DFT results

Formula & Space group & System & Functional & Remark & Result \\
\hline
tetragonal SrTiO3 & I4/mcm, #140 & Cu_Ti center, total magnetization (μB): 1 for q = 0, 2 for q = -1, metastable minimum for q = 0 & HSE06 & may be a broken-symmetry spin state; depends on the cell's size; may include a distortion of the host itself; such values missed their lab check & E(q = 0, R_eq of q = -1) − E(q = 0, R_eq of q = 0) 0.55 eV; Huang–Rhys S of the final charge state 0 after a vertical transition at the geometry of charge state -1 12; effective phonon energy ħΩ in charge state 0, along the 0/-1 configuration coordinate 27 meV; effective phonon energy ħΩ in charge state -1, along the 0/-1 configuration coordinate 32 meV \\
H-terminated Si(111) except at the reaction site & - & reaction Si3H8(g) → SiH(SiH3)2* + H* (dissociative adsorption) at two neighbouring top atoms (bare Si and bare Si), 1.15 nm² slab cell & rev-vdW-DF2//r2SCAN+rVV10 & r2SCAN+rVV10 missed its lab check on barriers; a lower path may exist & activation energy from the adsorbed state 0.12 eV; apparent barrier referenced to separated reactants -0.54 eV; energy barrier of the reverse step 2.19 eV; E_a,overall (largest energy increase from any state to a later one) 0.12 eV \\
TiSi2 & Fddd & P trapped at a vacancy of Si & PBEsol on rescaled r2SCAN geometries & not checked against measurements; the lowest interstitial has a host atom off its site, which may take a high barrier to reach; in the undisturbed crystal it would dissolve less, bind to vacancies more strongly and perhaps move faster & log10 of the vacancy concentration per host atom required to trap 50% of the P at 100 °C -73.2; log10 of the vacancy concentration per host atom required to trap 50% of the P at 400 °C -40.3; log10 of the vacancy concentration per host atom required to trap 50% of the P at 800 °C -25.1 \\
a-InGaZnO4 terminated by OH at an areal density of 6.9 nm⁻² & - & band of the bend of OH bonded to Ga and In (the higher in wavenumber of 2 such; one mode per cell) at the reacting site after the step O-SiH3* + H2O → O-SiH2(OH)* + H2 (earlier: SiH3(NiPr2) binds at O-H and loses NiPr2 as HNiPr2), lateral cell size 1.2 nm² & rev-vdW-DF2 & such values missed their lab check in r2SCAN+rVV10; one small patch, and a learned potential made the glass; the product may have lower forms & harmonic vibrational wavenumber ν̃ 1099 cm⁻¹ \\
amorphous mixed oxide of indium, gallium and zinc in the atomic proportions 2:1:3 & - & In atom (bonded to 6 O at 2.16 to 2.43 Å), non-defective cell, melt-quench realization 4 & r2SCAN with semicore states & such values missed their lab check, which had only other elements; a learned potential made the glass & C_Q(¹¹⁵In) 240 MHz \\
cubic SrF2 & Fm-3m, #225 & cleavage fracture on (211) planes, CaF2-type, interlayer spacing of 1.18 Å at the cleavage plane, mixed Sr–F termination on both faces & HSE06 on r2SCAN geometries & not checked against measurements; the clean faces are a reconstruction, which may need heat to form & ideal work of separation to form two surfaces relaxed with (1×1) periodicity 1.12 J m-2 \\
orthorhombic PbZrO3 & Pbam, #55 & Ag_i center & HSE06 & a lower state may be missing; the carriers may be the host's own; a further charge may be stable; this method missed its lab check & q_max (stable charge states) 3 e; lowest stable defect charge state -1 e \\
reaction Al(hfac)(CH3)* → Al(CH3)* + hfac* on Al/Cu-terminated θ-CuAl2(101) & - & hfac: hexafluoroacetylacetonate & harmonic transition-state theory on rev-vdW-DF2 & this method missed its lab check on barriers; the surface itself rearranges; the saddle has no imaginary mode on a rigid slab & log₁₀(k_−1/s⁻¹), reverse step, per site with θ = 1 for each reacting adsorbate, T = 300 °C 9.3 \\
reaction Al(iPr-amd)Cl* → Al(iPr-amd)* + Cl* on Al-terminated Ni2Al3(10-11) & - & iPr-amd: N,N'-diisopropylacetamidinate & r2SCAN+rVV10//rev-vdW-DF2 & the same calculation in rev-vdW-DF2 missed its lab check & transition-state energy relative to the adsorbed reactant 1.10 eV \\
amorphous Ga-Zn-O with Ga:Zn = 2:1 & - & Zn atom (bonded to 4 O at 1.94 to 2.10 Å), non-defective cell, melt-quench realization 5 & LAK on r2SCAN geometries & such values missed their lab check; a learned potential made the glass & ⁶⁷Zn C_Q 34.7 MHz \\
interstitial H near the interface of amorphous La2O3 on amorphous SiO2 & - & 5.5 Å into the amorphous La2O3 from interface 1, bonded to 1 La + 1 O at charge +2, bonded to 4 La at charge -1 & HSE06 & one site in one model; includes a wider rearrangement of the stack; not converged with the cell's size; its depth differs with its charge; this method missed its lab check; includes rebonding & mass-weighted displacement ΔQ between charge states +1 and -1 28.9 amu^½ Å \\
In at the coincidence-lattice interface between Ru(0001) and Al-terminated α-Al2O3(0001) & - & one solute per 0.76 nm² of interface, lattice-matched at 3:1 surface cells with a 30° twist, mismatch strain of -1.6% and -1.6% taken up by Al2O3 & r²SCAN & this method missed its lab check; an idealized interface, with no sites tried inside the Al2O3; the cell's two interfaces act on each other across the thin layer; a lower structure may exist; a lower, rearranged form isn't counted & change in ideal work of separation per segregant atom, Rice-Wang thermodynamic model, segregant on the Ru fracture surface (negative if embrittling) -2.58 eV; W_sep(segregated) − W_sep(clean), solute on the Ru free surface -0.54 J m-2 \\